Simulation summary

formula; case; functional; result
monoclinic ZrO₂; Fe-on-Zr substitution (Fe_Zr), charge +2, spin 3, about C1 symmetry, nucleus: Fe with 6 O at 1.80 to 2.21 Å, part of the defect and with the most spin; r²SCAN on HSE06 geometries; spin density integrated over the atom's Voronoi cell 3.421 electrons
Si-I; C–Cr complex (C_Si–Crᵢ), charge 0, spin 2, about Cs symmetry, nucleus: Si with 4 Si at 2.36 Å, 3.3 Å from the atom with the most spin; HSE06 hybrid DFT; "spin density integrated over the atom's Voronoi cell 0.017 electrons; l = 0 projected spin population in the atom's PAW sphere 0.004 electrons; local p-channel spin population (PAW-sphere projection) 0.002 electrons; d contribution to the site's PAW-sphere spin magnetisation 0.002 electrons"